DFT results

compound & symmetry & case & functional & electron affinity [eV] \\
\hline
magnesium cadmium zinc sulfide (Mg2Cd2ZnS5) & Cm, no. 8 & (010) facet, 4.0 Å slab & PBEsol & 3.54 \\
lithium calcium antimonide (LiCaSb) & Pnma, no. 62 & (001) facet, 16.4 Å slab & WC & 1.37 \\
BaLaAgS3 & P21/m & (010) surface, 8.5 Å film & vdW-DF2 & 3.39 \\
TeSe2 & R-3m & sheet, 3 layers & HSE06+D3 & 5.16 \\
iridium fluoride (IrF4) & Fdd2, no. 43 & (100) facet, 14.0 Å slab & PBEsol & 7.18 \\
TeSe(100) slab & P2_12_12_1, no. 19 & 9.5 Å slab & LDA & 4.81 \\
calcium bismuth oxide (CaBi2O4) & C2/m, no. 12 & (001) facet, 18.3 Å slab & r2SCAN+rVV10 & 3.56 \\
barium lead fluoride (Ba2PbF6) & Immm, no. 71 & (100) facet, 8.6 Å slab & HSE06 & 0.62 \\
KZnSb & P-6m2 & (11-20) surface, 9.0 Å film & r2SCAN+SOC & 2.53 \\
calcium vanadium oxide (Ca2VO4) & Pbam, no. 55 & (010) facet, 13.7 Å slab & r2SCAN+D3(BJ)-ATM & 1.80 \\
Mg4ZnSe5 & R3m & (11-20) surface, 8.3 Å film & SCAN & 3.31 \\
CdRb2SbH(010) slab & P2_1/m, no. 11 & 7.1 Å slab & HSE06 & 1.58 \\
gadolinium scandium oxide (GdScO3) & P2_1/m, no. 11 & (001) facet, 12.0 Å slab & PBEsol & 2.39 \\
lithium chromium bromide (LiCrBr4) & - & neutral Cr-site vacancy (V_Cr) in a sheet, 36-atom host supercell & LDA & 6.46 \\
intermetallic SrMgSn(001) slab & Pnma, no. 62 & 8.7 Å slab & r2SCAN & 2.12 \\
CdKSbCl6(11-20) slab & P312, no. 149 & 3.4 Å slab & HSE06 & 3.97 \\